{"compound": "Al(111) (Fm-3m)/ZrO2(111) (Fm-3m)", "method": "r2SCAN+rVV10 with HSE06 band edges", "remark": "this method failed a lab check: a barrier's change between two metals on one substrate", "φ_Bn [eV]": 0.943, "φ_Bp [eV]": 4.05, "measured": "Al on ZrO2: Schottky barrier for electrons 1.6 eV (film, internal photoemission)"}